r2SCAN meta-GGA gives the GaN/a-Hf0.7Nb0.3O1.84N0.2 interface (remark: a learned potential made the glass) a density of the insulating layer of 7.185 g/cm^3 and an ε_inf (insulator) of 4.463.
r2SCAN+rVV10 predicts that a film of Nb3Se4(10-10) on Ag2BaSnSe4(001) (remark: this method failed a lab check: work of separation) has an ideal work of separation (W_sep) of 1.01 J/m^2.
r2SCAN meta-GGA gives Pd in place of Ni at the interface of NiSi2(110) on Si(110) (1.59×10¹⁴ per cm²) (remark: another sort of site lies lower; an idealized interface; this method failed its lab check) a site energy when replacing silicon in the interior of NiSi2, with the main interface site taken as zero of -0.42 eV.
r2SCAN with HSE06 band edges gives the interface between Os and Ga2AsP(001) (remark: this method failed a lab check: a barrier's change between two contacts on one III–V crystal; this method failed a lab check: a barrier's change between two nitrides or other such compounds on Si or Ge) an n-SBH of 0.93 eV and a p-SBH of 0.88 eV.
r2SCAN+rVV10 with HSE06 band edges gives MoTeS on PdS2 (remark: this method failed a lab check: barrier for holes) a hole barrier from PdS2 into MoTeS of -0.033 eV.
HSE06 + spin-orbit coupling gives the In0.625Ga0.375P/In0.3125Ga0.6875As0.3125P0.6875 heterojunction, strained to GaAs (001) an electron barrier from In0.625Ga0.375P into In0.3125Ga0.6875As0.3125P0.6875 of 0.073 eV, a hole barrier from In0.625Ga0.375P into In0.3125Ga0.6875As0.3125P0.6875 of -0.130 eV, a calculated band gap of In0.625Ga0.375P of 1.745 eV and a calculated band gap of In0.3125Ga0.6875As0.3125P0.6875 of 1.688 eV.
r2SCAN+rVV10 gives a film of Ta2O5(100) on rhombohedral LaAlO3(0001) an ideal work of separation (W_sep) of 1.51 J/m^2, a shortest nearest-neighbour distance across the interface of 2.08 Å and an interface dipole (ID) of 2.83 eV.
r2SCAN+rVV10 gives a film of PrMg(110) on HfSiO4(101) a shortest nearest-neighbour distance across the interface of 1.93 Å and an interface dipole (ID) of 1.01 eV.
r2SCAN+rVV10 predicts that InGaP2(001) [zincblende (100)]/MgGeP2(001) (remark: not checked against measurements) has a hole barrier from InGaP2 into MgGeP2 of 0.26 eV and an electron barrier from MgGeP2 into InGaP2 of -0.04 eV.
r2SCAN meta-GGA predicts that substitutional P on the Si site at the type-B NiSi2/Si(111) interface (2D concentration of 1.95×10¹⁴ atoms per cm²) (remark: a lone dopant may differ; an idealized interface; this method failed its lab check) has an electron Schottky barrier height of 0.11 eV and a Schottky barrier height for holes of 0.67 eV.
r2SCAN with HSE06 band edges gives the interface between Ta2Si and Si(111), with N segregated at the interface (remark: this method failed its lab check) an n-SBH of 0.48 eV and a p-SBH of 0.64 eV.
dielectric-dependent PBE0 predicts that the GaN/a-Lu0.8Si0.2O0.97N0.42 interface (remark: a learned potential made the glass) has a calculated band-gap energy of the gate insulator of 4.193 eV.
r2SCAN+rVV10 gives Cmcm NiB(111) on R-3m CuInO2(01-12) (remark: this method failed a lab check: work of separation) an ideal work of separation (W_sep) of 1.64 J/m^2.
r2SCAN meta-GGA gives the largely disordered ZnZr/a-ZrO2 interface (remark: a learned potential made the glass) a work function Φ of the detached electrode of 3.417 eV and an unrelaxed work of separation of 3.749 J/m^2.
r2SCAN+rVV10 with HSE06 band edges predicts that Cu(111) on CaNb2O4(011) (remark: this method failed a lab check: a barrier's change between two metals on one substrate) has an n-SBH of 1.75 eV and a p-SBH of 0.34 eV.
r2SCAN+rVV10 predicts that a film of Bi2In4S9(001) on ZnGeAs2(110) has an ideal work of separation (W_sep) of 1.00 J/m^2, a shortest nearest-neighbour distance across the interface of 2.27 Å and an interface dipole (ID) of -0.23 eV.
r2SCAN meta-GGA predicts that the interface between NbRh and β-Ga2O3(100) has an areal energy density of the interface of -0.14 J/m^2.
HSE06 hybrid DFT gives CuInSe2(110)/InGaP2(100) [zincblende (110)] (remark: not checked against measurements) a hole barrier from CuInSe2 into InGaP2 of 0.16 eV and an electron barrier from InGaP2 into CuInSe2 of -0.90 eV.
r2SCAN+rVV10 gives P63/mmc MoSe2(0001) on I41/a NbO2(100) an ideal work of separation (W_sep) of 0.35 J/m^2, a shortest nearest-neighbour distance across the interface of 3.11 Å and an interface dipole (ID) of 0.84 eV.
r2SCAN+rVV10 predicts that the interface between Cr(110) and Ta2C(01−11) has a separation work of 3.93 J/m^2, a W_adh (upper limit 2 × metal surface energy) of 3.93 J/m^2, a contact angle (CA) of 75 ° and a film–substrate separation of 2.15 Å.
r2SCAN+rVV10 predicts that F-43m ScNiBi(110) on Fm-3m Mg2Si(110) has an ideal work of separation (W_sep) of 1.91 J/m^2, a shortest nearest-neighbour distance across the interface of 2.41 Å and an interface dipole (ID) of 0.34 eV.
r2SCAN+rVV10 gives the interface between Au(111) and NiSi(210) a separation work of 2.57 J/m^2, a W_adh (upper limit 2 × metal surface energy) of 2.45 J/m^2, a contact angle (CA) of 0 ° and a film–substrate separation of 1.60 Å.
r2SCAN with HSE06 band edges predicts that the interface between Pt3Pb and 6H-SiC(0001) (remark: this method failed its lab check) has an n-SBH of 1.30 eV and a p-SBH of 1.61 eV.
r2SCAN with hybrid band edges predicts that the GaN/a-Ga0.8Hf0.2O1.37N0.15 interface (remark: a learned potential made the glass; this method failed a lab check: barrier for electrons) has a conduction band offset (CBO, Ga0.8Hf0.2O1.37N0.15 relative to GaN) of 0.604 eV.
r2SCAN+rVV10 with HSE06 band edges gives the interface between Au(111) and AlF3(11−20) an n-SBH of 2.16 eV.
r2SCAN+rVV10 gives the Ti(0001)/single-layer PtSe2 contact (remark: the sheet didn't stay whole) an unrelaxed work of separation W_sep of 4.626 J/m^2, a vertical separation d_z at the interface of 1.954 Å, a contact work function of 4.628 eV and a shift of the vacuum level caused by the 2D overlayer of 0.637 eV.
r2SCAN meta-GGA gives CoSi2(001)/Si(001) interface, sevenfold-coordinated structure, with Mo substituted for Co (2D concentration of 1.69×10¹⁴ atoms per cm²) (remark: another sort of site lies lower; the contact is strongly strained; a lone dopant may differ; an idealized interface; this method failed its lab check) an E(interstitial in Si interior) − E(main interface site) of 2.21 eV, an energy on the Co site in the first atomic layer of CoSi2 relative to the main interface site of 0.00 eV, a site energy for Co-site substitution in the third atomic plane of CoSi2 (referenced to the main interfacial site) of 0.33 eV, an energy difference, interfacial interstitial minus principal interface site of -0.07 eV, a site energy when replacing cobalt in the interior of CoSi2, with the main interface site taken as zero of 0.88 eV and a ΔE (main interface site → interstitial site in bulk CoSi2) of -0.03 eV.
r2SCAN meta-GGA predicts that the Mn/a-Al2O3 interface (remark: a learned potential made the glass; this method failed a lab check: effective work function on HfO₂) has an eWF of 4.235 eV.
r2SCAN+rVV10 predicts that the interface between Rh(111) and MgSiN2(010) has a film–substrate separation of 1.77 Å.
r2SCAN+rVV10 predicts that a film of ZrB2(0001) on CeO2(111) (remark: this method failed a lab check: work of separation) has an ideal work of separation (W_sep) of 3.25 J/m^2.
dielectric-dependent PBE0 predicts that the GaN/a-Ba0.8La0.2O1.1 interface (remark: a learned potential made the glass) has a calculated band-gap energy of the gate insulator of 4.205 eV.
r2SCAN+rVV10 gives a film of ScAl3(100) on Ni5Ge3(100) an ideal work of separation (W_sep) of 3.71 J/m^2, a shortest nearest-neighbour distance across the interface of 2.26 Å and a CPD of -0.38 eV.